Simulation summary

formula; system; theory; remark; IS energy vs. isolated neutral passivated site + HCl(g) [eV]; energy at the top of the reaction barrier, taking the isolated uncharged passivated site plus HCl in vacuum as zero [eV]; energy of the reaction end point, taking the isolated charge-neutral passivated site plus HCl(g) as zero [eV]; ΔE(∞), reactants and products each at infinite separation [eV]
interface between SiO2 and Si(001) in model 3; Si dangling bond (backed by three Si, a centre of the Pb family) near the interface, 0.9 Å into the Si from interface 1, total charge 0, reaction: Si-H + HCl → Si-Cl + H2; RPBE; "one path at one site in one model; not checked against measurements"; 1.28; 2.09; 0.50; -0.15
a Si dangling bond (backed by three Si) near the interface of HfSiO4 on Si(001); 0.6 Å into the Si from interface 1, the upper (001) face of Si against HfSiO4, total charge 0, reaction: Si-H + HCl → Si-Cl + H2; HISS; "one path at one site in one model; not checked against measurements"; 0.94; 1.46; 0.19; 0.04